Calculated properties

Crystal, Symmetry, Case, Method, Remark, Result
ordered NiGe₀.₂₅Si₀.₇₅, "P2₁/m, monoclinic", phosphorus dissolved at low concentration, r²SCAN, it replaces Ge, solution enthalpy at the solid solubility limit 0.00 eV; solute relaxation volume -2.9 Å³ per solute atom
B20 RuSi, -, "(110)-oriented surface, Si termination above RuSi, from the bulk band edges", HSE, -, ionization energy 5.2 eV
h-BN, -, missing boron atom neighboring a missing nitrogen atom (v_B–v_N), HSE, the host may rearrange around v_B–v_N(-2); v_B can rearrange into a lower defect, "binding energy of the complex (v_B⁻² + v_N⁰ ⇌ (v_B-v_N)⁻², > 0 is attractive) 5.76 eV"
Ga7AlP8, F-43m, "interstitial H, in the growth that favours it most", r2SCAN with HSE06 band edges, -, formation energy with the Fermi level at midgap 2.19 eV
Y₂Cu(SO₄)₂(TeO₃)₂, "P-1, triclinic", -, r²SCAN, -, heat of formation -2.0 eV/atom
CaSb₂O₄, "C2/m, monoclinic", "(401)-oriented surface, Sb (out of CaSb) termination above O (out of SbO₂), O, SbO (out of SbO₂), Ca (out of CaSb) and O", r2SCAN+rVV10, -, isotropic part of the surface stress tensor (positive for tension) 0.2 N/m
hexagonal Sb₂Te, -, "antimony vacancy (v_Sb) diffusion, path: the easiest", r2SCAN+rVV10 on a learned potential's paths, -, migration barrier 1.60 eV
Cu₂MgSiTe₄, "I-42m, tetragonal", "(110)-oriented surface, a half layer of Cu termination above Te", r2SCAN+rVV10, -, calculated surface band gap 1.02 eV